Simulation summary

According to r²SCAN on HSE06 geometries, Hf(La)-H(i) in hexagonal lanthanum(III) oxide (charge -1, spin 1/2, about Cs symmetry, nucleus: Hf with 5 O at 2.05 to 2.12 Å and 1 H at 2.10 Å, part of the defect, 4.13 Å from the atom with the most spin) (remark: a lower, rearranged state exists; the cell is far too small for this state) has a net spin on the atom (in its Voronoi cell) of 0.003 electrons. At the r²SCAN on HSE06 geometries level, W(Hf)-Zr(Hf) in monoclinic hafnium dioxide (charge 0, spin 1, about C1 symmetry, nucleus: Hf with 7 O at 2.04 to 2.25 Å, 3.42 Å from the atom with the most spin) shows a net spin on the atom (in its Voronoi cell) of 0.008 electrons. According to r²SCAN on HSE06 geometries, Be(Si)-H(i) in 4H-carborundum [P63mc] (4H polytype, charge 0, spin 1/2, on the quasi-cubic site of Si, about C1 symmetry, nucleus: C with 1 Be at 1.78 Å and 3 Si at 1.85 to 1.87 Å, 3.14 Å from the atom with the most spin) has a net spin on the atom (in its Voronoi cell) of 0.096 electrons. At the DD-PBE0 on HSE06 geometries level, F(O)-P(Si) in zircon-type hafnium orthosilicate (charge +1, spin 1/2, about Cs symmetry, nucleus: Si with 4 O at 1.62 to 1.65 Å, 2.71 Å from the atom with the most spin) (remark: this charge is never the stable one) shows a net spin on the atom (in its Voronoi cell) of 0.022 electrons. At the r²SCAN on HSE06 geometries level, the point defect Mn(Si) in zinc blende GeSi [F-43m] (an ordered alloy, charge -1, spin 2, about Cs symmetry, nucleus: Ge with 3 Si at 2.37 to 2.38 Å and 1 Mn at 2.46 Å, 2.46 Å from the atom with the most spin) (remark: may be spin-contaminated) shows a net spin on the atom (in its Voronoi cell) of 0.018 electrons. At the r²SCAN on HSE06 geometries level, the point defect Hg(Si) in α-quartz silicon dioxide [P3221] (charge -1, spin 1/2, about C2 symmetry, nucleus: O with 1 Si at 1.58 Å and 1 Hg at 2.20 Å, 2.2 Å from the atom with the most spin, mean of 2 alike) shows a net spin on the atom (in its Voronoi cell) of 0.225 electrons. At the DD-PBE0 on HSE06 geometries level, Au on Si's site next to Te on Si's site in diamond cubic Si [Fd-3m] (charge +1, spin 1, about C3v symmetry, nucleus: Si with 4 Si at 2.35 to 2.36 Å, 5.92 Å from the atom with the most spin, mean of 6 alike) (remark: the ground state is unsure) shows a net spin on the atom (in its Voronoi cell) of 0.034 electrons. According to r²SCAN on HSE06 geometries, Ir on Al's site in wurtzite AlN [P63mc] (charge +1, spin 1/2, about C1 symmetry, nucleus: Al with 4 N at 1.87 to 1.88 Å, 3.25 Å from the atom with the most spin) has a net spin on the atom (in its Voronoi cell) of 0.016 electrons. At the PBEsol on HSE06 geometries level, the point defect Cu(Ga) in cubic gallium(III) phosphide (charge -1, spin 1/2, about C1 symmetry, nucleus: P with 4 Ga at 2.36 to 2.39 Å, 5.93 Å from the atom with the most spin) shows a net spin on the atom (in its Voronoi cell) of 0.033 electrons. At the DFT-HSE06 level, Sb(Sn)-Zn(Sn) in rutile stannic oxide (charge 0, spin 1/2, about Cs symmetry, nucleus: Sn with 6 O at 2.01 to 2.08 Å, 4.69 Å from the atom with the most spin) shows a net spin on the atom (in its Voronoi cell) of 0.000 electrons. According to PBEsol on HSE06 geometries, the point defect Pd(Ti) in rutile titania (charge -1, spin 1/2, about D2h symmetry, nucleus: Ti with 6 O at 1.87 to 2.00 Å, 3.58 Å from the atom with the most spin, mean of 4 alike) has a net spin on the atom (in its Voronoi cell) of 0.045 electrons. At the PBEsol on HSE06 geometries level, F(O)-Y(Zr) in hafnium zirconate (HfZrO4) [Pc] (polar orthorhombic phase, Hf and Zr in alternate (001) planes, charge -1, spin 1/2, on the O site with 1 Hf and 2 Zr at a mean 2.11 Å, about C1 symmetry, nucleus: Hf with 7 O at 2.05 to 2.25 Å, 3.24 Å from the atom with the most spin) (remark: this charge is never the stable one) shows a net spin on the atom (in its Voronoi cell) of 0.076 electrons. At the DFT-HSE06 level, the point defect Tc(Si) in beta-trisilicon tetranitride [P63/m] (charge 0, spin 1/2, about Cs symmetry, nucleus: Si with 4 N at 1.71 to 1.75 Å, 3.27 Å from the atom with the most spin, mean of 2 alike) shows a net spin on the atom (in its Voronoi cell) of 0.006 electrons, a net s spin on the atom (in its PAW sphere) of 0.003 electrons, a net p spin on the atom (in its PAW sphere) of 0.004 electrons and a net d spin on the atom (in its PAW sphere) of 0.001 electrons. At the r²SCAN on HSE06 geometries level, Ag(Zn)-N(O) in zincite (zinc(II) oxide) (charge +3, spin 1/2, about Cs symmetry, nucleus: Ag with 2 O at 2.00 Å and 1 N at 2.04 Å, part of the defect, 2.04 Å from the atom with the most spin) shows a net spin on the atom (in its Voronoi cell) of -0.030 electrons. At the DD-PBE0 on HSE06 geometries level, the point defect Pd(Zr) in monoclinic zirconium oxide [P21/c] (charge +1, spin 1/2, about C1 symmetry, nucleus: Zr with 7 O at 2.05 to 2.36 Å, 2.36 Å from the atom with the most spin) (remark: a lower, rearranged state exists) shows a net spin on the atom (in its Voronoi cell) of -0.010 electrons. At the PBEsol on HSE06 geometries level, C on P's site next to Cd on In's site in zinc-blende InP [F-43m] (charge -1, spin 1/2, about C3v symmetry, nucleus: In with 4 P at 2.56 to 2.57 Å, 6.24 Å from the atom with the most spin, mean of 3 alike) shows a net spin on the atom (in its Voronoi cell) of 0.004 electrons.